{"compound": "Ca2PtO4", "space_group": "P-62m", "method": "DFT (r2SCAN)", "volumetric mass density [g cm⁻³]": 6.63, "energy relative to competing phases [meV/atom]": 37, "cohesive energy (E_coh) [eV atom⁻¹]": 5.21}
{"compound": "Al4Sn3Ta3S20", "space_group": "P1", "method": "DFT (r2SCAN)", "volumetric mass density [g cm⁻³]": 3.88, "energy relative to competing phases [meV/atom]": 96, "cohesive energy (E_coh) [eV atom⁻¹]": 4.41, "density of states at the Fermi level [per eV per atom]": 0.21}
{"compound": "Ag15PbZnGa8Al7Se32", "space_group": "P-4", "method": "HSEsol", "volumetric mass density [g cm⁻³]": 5.49, "energy relative to competing phases [meV/atom]": 31}
{"compound": "Na2La2Cd4As2Se3S2", "space_group": "R3m", "method": "DFT (r2SCAN)", "volumetric mass density [g cm⁻³]": 5.00, "energy relative to competing phases [meV/atom]": 47, "cohesive energy (E_coh) [eV atom⁻¹]": 3.46, "density of states at the Fermi level [per eV per atom]": 0.01}
{"compound": "CsUO3", "space_group": "Pm-3m", "method": "DFT (r2SCAN)", "volumetric mass density [g cm⁻³]": 8.24, "energy relative to competing phases [meV/atom]": -12, "cohesive energy (E_coh) [eV atom⁻¹]": 6.04}
{"compound": "LaCuO2", "space_group": "P63/mmc", "method": "DFT (r2SCAN)", "volumetric mass density [g cm⁻³]": 5.38, "energy relative to competing phases [meV/atom]": 19, "cohesive energy (E_coh) [eV atom⁻¹]": 5.87}
{"compound": "HfGaAlGe", "space_group": "I-4m2", "method": "DFT (r2SCAN)", "volumetric mass density [g cm⁻³]": 8.56, "energy relative to competing phases [meV/atom]": 68, "cohesive energy (E_coh) [eV atom⁻¹]": 4.52, "density of states at the Fermi level [per eV per atom]": 0.44}
{"compound": "Au2Ta12N11", "space_group": "P63/mmc", "method": "DFT (r2SCAN)", "volumetric mass density [g cm⁻³]": 15.57, "energy relative to competing phases [meV/atom]": 61, "cohesive energy (E_coh) [eV atom⁻¹]": 7.35, "density of states at the Fermi level [per eV per atom]": 0.15}
{"compound": "WAs2O7", "space_group": "P1", "method": "r2SCAN+U", "volumetric mass density [g cm⁻³]": 4.90, "energy relative to competing phases [meV/atom]": 22}
{"compound": "zirconium titanate", "space_group": "P2", "method": "DFT (r2SCAN)", "volumetric mass density [g cm⁻³]": 4.98, "cohesive energy (E_coh) [eV atom⁻¹]": 7.11, "experimental value": "ZrTiO4 (orthorhombic, Pbcn): density = 5.06 g/cm³"}
{"compound": "CuZn2AlSe4", "space_group": "I-42m", "method": "DFT (r2SCAN)", "volumetric mass density [g cm⁻³]": 5.03, "energy relative to competing phases [meV/atom]": 0, "cohesive energy (E_coh) [eV atom⁻¹]": 3.37}
{"compound": "Ta7Te4Se9", "space_group": "R3", "method": "DFT (r2SCAN)", "volumetric mass density [g cm⁻³]": 8.85, "energy relative to competing phases [meV/atom]": 24, "cohesive energy (E_coh) [eV atom⁻¹]": 5.13}
{"compound": "TiTa2Tl", "space_group": "P4/nmm", "method": "DFT (r2SCAN)", "volumetric mass density [g cm⁻³]": 12.89, "cohesive energy (E_coh) [eV atom⁻¹]": 5.58, "density of states at the Fermi level [per eV per atom]": 1.089}
{"compound": "La3SmFe2Ga2O12", "space_group": "R32", "method": "DFT (r2SCAN)", "volumetric mass density [g cm⁻³]": 7.09, "energy relative to competing phases [meV/atom]": 24}
{"compound": "KTi3C2O2", "space_group": "R-3m", "method": "DFT (r2SCAN)", "volumetric mass density [g cm⁻³]": 4.43, "energy relative to competing phases [meV/atom]": 32, "cohesive energy (E_coh) [eV atom⁻¹]": 6.32, "density of states at the Fermi level [per eV per atom]": 0.15}
{"compound": "Ba6Cm2Mo3O18", "space_group": "P-1", "method": "r2SCAN+U", "volumetric mass density [g cm⁻³]": 6.90, "energy relative to competing phases [meV/atom]": 31}
{"compound": "Ba6Cr5VO24", "space_group": "P21/m", "method": "r2SCAN+U", "volumetric mass density [g cm⁻³]": 4.51, "energy relative to competing phases [meV/atom]": 39}
{"compound": "C-type lutetia", "method": "DFT (r2SCAN)", "volumetric mass density [g cm⁻³]": 9.51, "energy relative to competing phases [meV/atom]": -601, "cohesive energy (E_coh) [eV atom⁻¹]": 7.30, "experimental value": "density = 9.42 g/cm³ (theoretical density)"}
{"compound": "ditungsten boride", "space_group": "I4/m", "method": "DFT (r2SCAN)", "volumetric mass density [g cm⁻³]": 17.08, "energy relative to competing phases [meV/atom]": -14, "cohesive energy (E_coh) [eV atom⁻¹]": 7.64, "density of states at the Fermi level [per eV per atom]": 0.52, "experimental value": "W2B (tetragonal, I4/mcm): density = 17.09 g/cm³ (theoretical (X-ray) density)"}
{"compound": "Sc6Nb3C8", "space_group": "P-1", "method": "DFT (r2SCAN)", "volumetric mass density [g cm⁻³]": 4.87, "energy relative to competing phases [meV/atom]": -5, "cohesive energy (E_coh) [eV atom⁻¹]": 6.86, "density of states at the Fermi level [per eV per atom]": 0.15}
{"compound": "Ba4Al5SiAsO12", "space_group": "I-4", "method": "DFT (r2SCAN)", "volumetric mass density [g cm⁻³]": 3.79, "energy relative to competing phases [meV/atom]": 7, "cohesive energy (E_coh) [eV atom⁻¹]": 6.05}
{"compound": "ScSb2Te2", "space_group": "R-3m", "method": "r2SCAN+rVV10", "volumetric mass density [g cm⁻³]": 5.93, "energy relative to competing phases [meV/atom]": 57, "cohesive energy (E_coh) [eV atom⁻¹]": 3.65, "density of states at the Fermi level [per eV per atom]": 0.42}
{"compound": "WFe42Si13As2", "space_group": "I4mm", "method": "DFT (r2SCAN)", "volumetric mass density [g cm⁻³]": 7.61, "energy relative to competing phases [meV/atom]": 39, "cohesive energy (E_coh) [eV atom⁻¹]": 4.83, "density of states at the Fermi level [per eV per atom]": 0.64}
{"compound": "V2Mo2O11", "space_group": "P1", "system": "no spin", "method": "r2SCAN+rVV10", "volumetric mass density [g cm⁻³]": 3.89, "cohesive energy (E_coh) [eV atom⁻¹]": 5.76}